Simulation summary

Calculations on CoPd3 (space group R-3m, #166) (at 15 gigapascals) with DFT (PBEsol) yield a relative volume variation of -5.993 %.
With r2SCANh, we obtain for La2MoO6 (space group I-42m) an optical absorption threshold at 10 per micron of 5.266 eV, a reflectance (589 nm) of 11.87 %, a n at 589 nm of 2.051, a k at 589 nm of 0.000, a n at 193 nm of 2.245 and a k at 193 nm of 0.455.
With WC, we obtain for NiIn5 (space group P4/mmm, #123) an enthalpy of formation of 0.03 eV per atom.
With MACE-MPA-0 (machine-learned potential), we obtain for Cs2TaI6 (space group P-3m1) a lowest zone-center optical phonon frequency (negative if imaginary) of 10.70 cm^-1.